r²SCAN on r²SCAN+rVV10 geometries run on non-crystalline GeS2, one CO2 molecule, in the limiting constriction of one cell, whose centre lies 2.53 Å from the nearest atom of the undistorted network, shortest contact 2.82 Å for O···S (remark: not checked against measurements; a learned potential made the glass) finished: barrier to permeation (highest point of the easiest path through the glass, relative to the free gas) = 0.61 eV, barrier to diffusion (highest point of the easiest path through the glass, relative to the lowest site) = 0.77 eV
ωB97M-V//r²SCAN+rVV10 run on (01-12) surface of InF3, reaction In(NMe3)* + 3 F* → In vacancy + InF3(NMe3)(g) at a top In atom (originally bonded to 6 F), 1.17 nm^2 surface supercell (remark: not checked against measurements; a state may be metastable) finished: desorption energy of the etch product = 4.32 eV
rev-vdW-DF2 run on surface dissociation step SiF3CH3* + * → SiF2CH3* + F* on Si/Ti-terminated Ti5Si3(0001) (remark: this method missed its lab check; the program warned about an electronic state) finished: activation barrier from the adsorbed reactant = 0.03 eV, energy of the transition state relative to the gas-phase reactant = -1.35 eV
rev-vdW-DF2 run on Ru(0001) (clean), band of the umbrella of CH3 bonded to In (2 modes per cell) at the reacting site after the step InMe3 → InMe2* + Me*, supercell cross-section 1.0 nm² (remark: such values missed their lab check in r2SCAN+rVV10; the product may have lower forms) finished: harmonic wavenumber (intensity-weighted mean) = 1096 cm-1
transition-state theory on r²SCAN+rVV10 run on bare GaAs(110), etch step CHF3(g) → CHF2 (on 1 As) + F (on 1 Ga) (CHF3 breaking its C-F bond), 1.35 nm² cell (remark: not checked against measurements) finished: log10 of the rate of crossing the barrier in s⁻¹ (from the gas at 1 Torr, per free site, 25 °C) = -13.9, log10 of the rate of crossing the barrier in s⁻¹ (from the gas at 1 Torr, per free site, 250 °C) = -7.2, log10 of the rate of crossing the barrier in s⁻¹ (from the gas at 1 Torr, per free site, 600 °C) = -3.3, log10 of the rate constant of crossing the barrier in s⁻¹ (from the adsorbed state, 25 °C) = -8.2, log10 of the rate constant of crossing the barrier in s⁻¹ (from the adsorbed state, 250 °C) = 0.2, log10 of the rate constant of crossing the barrier in s⁻¹ (from the adsorbed state, 600 °C) = 4.8
DD-r²SCAN run on monoclinic HfO2, Hf-site Sn paired with Hf-site La, ground-state structure at each charge state q (remark: not checked against measurements) finished: relaxation volume (charge -1, Fermi level at the valence band top) = 16.3 Å³, relaxation volume (charge -1, Fermi level at the conduction band bottom) = 15.1 Å³, slope of the formation energy with tensile biaxial strain in the (001) plane (charge -1, Fermi level at the valence band top) = -248 meV/%, slope of the formation energy with tensile strain under uniaxial stress along [100] (charge -1, Fermi level at the valence band top) = -138 meV/%
LAK ΔSCF on r²SCAN geometries run on amorphous Ga2O3 (a-Ga2O3), Ga atom (with a share of the trapped electrons; neighbours O at 1.89, 1.95 and 2.00 Å; nearest metal Ga at 2.48 Å; 1.83 Å from the defect) at an O vacancy holding one H (charge -1; as H on metal; the missing O was bonded to 3 Ga; nearest metals Ga at 1.5 Å, Ga at 1.8 Å, Ga at 2.2 Å, Ga at 3.3 Å and Ga at 3.4 Å) (remark: not checked against measurements; a learned potential made the glass; metals trap two of the electrons; without the cell's charged background, about 0.2 eV higher per unit of positive charge) finished: core-level Ga 2p binding-energy shift (relative to its element's mean in the defect-free film) = -0.72 eV
harmonic transition-state theory on rev-vdW-DF2 run on WBr5* → WBr4* + Br* step on Si-terminated t-WSi2(112) at a CH3 precoverage of 4.8 nm⁻², cell cross-section 1.24 nm^2 (remark: this method missed its lab check on clean surfaces' barriers; the surface itself rearranges; the layer rearranges into a higher form than its reference, and a lower one may exist; any barrier to entering the layer is left out; may be too fast, as any rise to the separated fragments isn't counted) finished: log10 of the reaction probability per collision from the gas (300 °C, if the layer doesn't block it) = -3.1
RPBE run on P replacing Al at the coincidence interface between RuAl(110) and Ti(0001), areal solute density 1/1.26 nm⁻², commensurate 10:18 surface cells, θ = 5.3°, ε(Ti) = -2.2%, -4.2% (remark: the same calculation in r2SCAN missed its lab check; an idealized interface, with no sites tried inside the Ti; the conductor would break within itself first) finished: Rice-Wang change in the work of separation per solute atom (negative if embrittling) (solute on the RuAl fracture surface) = -0.49 eV
DFT-r2SCAN run on quartz (SiO2) (P3_221, No. 154), O vacancy defect paired with O-site C, N↑ − N↓ equivalent to 1 μB at q = -1 and 0 μB at q = -2 finished: mass-weighted displacement ΔQ between the charge states (-1/-2) = 2.18 amu^½ Å, largest displacement of an atom between the charge states (-1/-2) = 0.29 Å
r²SCAN ΔSCF on r²SCAN+rVV10 geometries run on diamond(111), with one H on each top C atom, Mo atom (in ClMoO2; bonded to 2 O and Cl, and to C of the surface) of the adsorbed product of the step C-H* + MoO2Cl2 → C-MoO2Cl* + HCl, coverage 1.14 per nm² (remark: its lab check passed, but had no case like this; its calibration, in a metal, may not carry over; the product may have lower forms; less sure, as electrons probably drifted into a level that the hole pulls down; functionals disagree widely; less sure for a transition metal in a compound) finished: core-level Mo 3d5/2 binding energy (from the vacuum level of the adsorbate-free surface, calibrated to one measured line) = 235.51 eV
BEEF-vdW on rescaled rev-vdW-DF2 geometries run on atomic S on the TiN(100) surface, 1.4 S atoms/nm², most stable site (remark: the same calculation in rev-vdW-DF2 missed its lab check on pure metals) finished: adsorption energy (S taken from gaseous H2S minus H2, negative if exothermic) = -0.66 eV
LAK on r²SCAN geometries run on amorphous InGaZnO_x (In/Ga/Zn molar ratio 3/2/1), In atom (bonded to 5 O; 3.48 Å from the defect) at an O vacancy holding one H (charge -1; as H on metal; the missing O was bonded to 2 In, 1 Ga and 1 Zn; nearest metals Ga at 2.1 Å, In at 2.1 Å, Zn at 2.5 Å, In at 2.5 Å and In at 3.6 Å) (remark: such values missed their lab check, which had only other elements; a learned potential made the glass; metals trap two of the electrons, and in HSE06 such forms are almost never as stable as charge +1; includes a lasting rearrangement of the glass) finished: quadrupole coupling C_Q of ¹¹⁵In = -184 MHz
LAK on r²SCAN geometries run on amorphous In-Ga-Zn oxide (In:Ga:Zn = 2:1:3), O atom (bonded to 2 Ga and 1 Zn; 2.60 Å from the defect) at an O vacancy holding two H (charge 0; as two H on metals; the missing O was bonded to 2 In and 2 Zn; nearest metals In at 2.2 Å, In at 2.2 Å, Zn at 2.4 Å, Zn at 3.1 Å and Zn at 3.1 Å) (remark: such values missed their lab check; a learned potential made the glass) finished: quadrupole coupling C_Q of ¹⁷O = 5.66 MHz
r²SCAN+rVV10 run on polar orthorhombic (Pca21) Hf0.5Zr0.5O2 with Be on 3.12% of the cation sites and compensating vacancies on 1.56% of the O sites, (001) film at 0% biaxial strain, one quasi-random Zr16Hf15BeO63 cell, uniform polarization reversal through the tetragonal structure (remark: this method missed its lab check; the tetragonal structure is distorted; real films switch at far lower fields) finished: intrinsic coercive field from the path's steepest slope (forward) = 12.2 MV/cm, intrinsic coercive field from the path's steepest slope (backward) = 9.5 MV/cm
r²SCAN+rVV10 on rev-vdW-DF2 geometries run on clean AlN(10-10) surface, ordered monolayer of the sulfonic acid C18H38O3S (R-SO3H → RSO3* + H*, R = octadecyl, H* on a surface anion), grafting density 4.32 molecules/nm², 2 per simulation cell (remark: this kind of calculation missed its lab check; such changes were mostly too negative) finished: change in work function on coating (the step in the vacuum level, with no band bending) = -0.68 eV